First-principles data

tetragonal CoPt5Zn4 (P4/mmm)
functional: DFT (r2SCAN)
magnetisation: 0.21 T
spin polarisation at Fermi level: -24 %

rhombohedral Y4ScAl2 (R-3m)
functional: DFT (r2SCAN)
magnetisation: 0.13 T
spin polarisation at Fermi level: 46 %